We ran vdW-DF3-opt1 on CaCuIn2(010) in No. 63 (slab thickness = 5.3 Å) and found that its work function is 3.29 eV.

When Li2BaMg2Si2(10-10) in No. 166 (slab thickness = 6.5 Å) is calculated with SevenNet-0 (machine-learned potential), the surface energy is 0.84 J/m².

When the (001) surface of MoSi2 in Pnma (4.2 Å film) is calculated with HSE06, the density of states within about 0.2 eV of the Fermi level is 0.193 states/eV per atom.

We ran PBEsol+D3(BJ) on AlB2P2As in No. 119 (remark: doubtful: it includes the strain energy of another functional's geometry) and found that its formation energy is -0.15 eV per atom.

We ran PBEsol on SbGaO2Se in No. 99 and found that its bulk modulus is 104 GPa.

We ran LDA on the (010) surface of MnP-type IrSi in Pnma (8.1 Å film) and found that its density of states within about 0.2 eV of the Fermi level is 0.503 states/eV per atom.

When LaYPS in No. 160 is calculated with LDA, the density of states within about 0.2 eV of the Fermi level is 0.352 states/eV per atom and the mean Fermi velocity is 6.741 10⁵ m/s.

We ran PBEsol on HfZrRuRh(110) in No. 216 (slab thickness = 9.1 Å) and found that its density of states within about 0.2 eV of the Fermi level is 0.577 states/eV per atom.

When the (100) surface of ZrHgS2 in C2/c (6.2 Å film) is calculated with HSE06, the ionization potential is 5.82 eV.

When GaAl2PAs2 in Immm is calculated with PBEsol, the lowest optical phonon at the zone centre (negative if imaginary) is 79.32 cm⁻¹.

We ran HSE06 on an Al atom occupying a Cu lattice site in stannite CZGeSe in No. 121 (on 1 of 10 sublattice sites) and found that its theoretical gap between filled and empty levels is 0.000 eV.

When CsCo2P2 in I4/mmm is calculated with r²SCAN, the theoretical band gap is 0.00 eV.

When Ag2HgSnS3Te(010) in No. 8 (slab thickness = 16.3 Å) is calculated with HISS, the electron affinity is 4.92 eV.

When a neutral He interstitial defect in K2FeO6I in No. 225 (40-site supercell, all Δμ = 0 relative to the elemental phases) is calculated with PBEsol (remark: not the ground state), the formation energy is 1.62 eV.

We ran r²SCAN on Tl4InI5(010) in No. 71 (slab thickness = 6.9 Å) and found that its ionization potential is 5.23 eV.

We ran r²SCAN on Mo substituting for W in Sc2W2C3 in P-1 (1 in 10) and found that its lattice constant a is 3.185 Å, its lattice constant b is 5.454 Å, its lattice constant c is 5.708 Å, its mean distance from the doped site to its 4 nearest neighbours is 2.104 Å and its change in volume per atom is 0.053 %.

We ran r²SCAN on a (10-10) film of Sr2Zn6Ga3 (approximately 13 Å thick, indexed in the ordered unit cell, with Tl on the outermost Ga sites) and found that its theoretical band gap is 0.00 eV.

We ran PBEsol on a neutral Si antisite on the Zn site in Zn2GeSi2O8 in No. 12 (cell size N_atoms = 39) and found that its theoretical widest gap near the Fermi level is 2.085 eV and its theoretical gap between filled and empty levels is 0.846 eV.

We ran rMS-RPBEl on triiron aluminide (Fe3Al) in No. 123 and found that its density of states within about 0.4 eV of the Fermi level is 0.680 states/eV per atom, its spin polarisation near the Fermi level is -26.60 % and its largest spin moment on one atom is 2.481 μB. When Fe3Al (DO3, Fm-3m) is measured, the ordered moment is 2.18 μB (for Fe, 300 K, Fe_II site, spin moment, corrected to perfect atomic order).

When Ni3ZnAl2(110) in No. 123 (slab thickness = 4.1 Å) is calculated with r²SCAN+rVV10, the theoretical band gap is 0.00 eV.

We ran HSE06 on a neutral N vacancy (next to 1 Mo and 3 Nb) in Nb2MoAl3N6 in No. 156 (48-site supercell, all Δμ = 0 relative to the elemental phases) (remark: doubtful: it includes the strain energy of another functional's geometry) and found that its formation energy is 0.16 eV.

When a (010) film of Y3Si (about 14 Å thick, with scandium in place of the outermost yttrium) is calculated with PBEsol, the mean distance to the nearest neighbour is 2.851 Å, the height between the outermost atoms is 11.88 Å and the distance from a replaced site to the nearest atom of the rest of the film is 2.695 Å.

We ran HISS on a neutral O vacancy in Zn3GaO4 in No. 121 (cell size N_atoms = 32) and found that its density of states within about 0.4 eV of the Fermi level is 0.070 states/eV per atom.

When TaVFe in No. 74 is calculated with HISS (remark: doubtful: it relaxed to a cell whose proportions differ from the given one's by over 8%), the density of states within about 0.4 eV of the Fermi level is 0.401 states/eV per atom.